First-principles data

r2SCAN+U predicts that V4BaO8 (space group C2/m, #12) has a second-order elastic constant C46 of -2.7 GPa.
r2SCAN gives Ta3SnS6 (space group P6_3/mcm, #193) a second-order elastic constant C11 of 182 GPa, a second-order elastic constant C12 of 48.3 GPa, a second-order elastic constant C13 of 22.9 GPa, a second-order elastic constant C33 of 105 GPa and a second-order elastic constant C44 of 29.9 GPa.